First-principles data

- Zr2BiNaO6 (space group Imm2): AM05 (remark: doubtful) me* 0.80 m_e
- SrNb2S6 (space group C2/m): DFT-PBEsol me* 0.82 m_e
- AgCd2GaTe4 (space group Pmn21): DFT-r2SCAN me* 0.09 m_e
- AcScWO6 (space group P312): mTASK (remark: doubtful) me* 3.36 m_e
- AgNa2PO4 (space group I-42m): v2-sregTM me* 0.46 m_e
- Zn3PI3 (space group Pm): DFT-r2SCAN me* 0.20 m_e
- ordered Mg0.8Hg0.2S0.2Te0.8 (space group R3m): DFT-HSE06 me* 0.15 m_e
- ordered KMgP0.5As0.5 (space group P4mm): LAK me* 0.22 m_e
- Ca2TlInBr5Cl (space group P1): DFT-r2SCAN me* 0.80 m_e
- SnMgLi2S4 (space group P2/m): DFT-r2SCAN me* 0.44 m_e
- K4ZnSb2 (space group R-3m): DFT-PBEsol me* 0.23 m_e
- HgSnSe2 (space group P6_3mc): rVV10 (remark: doubtful) me* 0.37 m_e
- CdAlSbSe (space group R3m): DFT-r2SCAN me* 0.12 m_e
- ordered Ba0.5Ca0.5AgP (space group P-3m1): r2SCAN-L me* 0.67 m_e
- MgAlPSe (space group R3m): TPSS me* 0.38 m_e
- Cs3OI (space group Pm-3m): DFT-HSE06 me* 0.34 m_e
- CsRb2AuC4N4 (space group Cc): r2SCAN+D3(BJ)-ATM me* 2.31 m_e
- AlInCuLiTe3S (space group P1): DFT-r2SCAN me* 0.22 m_e
- CuBS2 (space group P21): DFT-PBEsol me* 0.74 m_e
- In2ScNaCl6 (space group R3): rev-vdW-DF2 (remark: doubtful) me* 2.94 m_e
- Cu2ScLaO4 (space group P-3m1): DFT-PBEsol me* 0.96 m_e
- ordered Mg0.5Zn0.5C2N2S2 (space group I-4): DFT-PBEsol (remark: doubtful) me* 4.80 m_e
- Ca2SnSe2S (space group Imm2): DFT-r2SCAN me* 0.16 m_e
- AuGeAs (space group R3m): DFT-r2SCAN me* 0.18 m_e